Computed values

* body-centered cubic elemental lithium, neutral Li self-interstitial, 54-atom host supercell, chemical potentials taken from the elemental phases: WC E_form 0.6 eV
* VTaAl2O8 (Cm), neutral O monovacancy (site 5 of 8), 36-atom host supercell, chemical potentials taken from the elemental phases: DFT-PBEsol E_form 4.6 eV
* Zn6SSe5 (P3m1), neutral Se monovacancy (site 2 of 5), 36-atom host supercell, chemical potentials taken from the elemental phases: DFT-PBEsol E_form 3.6 eV
* SiGe (P3m1), neutral Ge monovacancy (next to 4 Ge), supercell size: 24 atoms, chemical potential limit: Ge-rich: PET-OMat-S (machine-learned potential) E_form 2.4 eV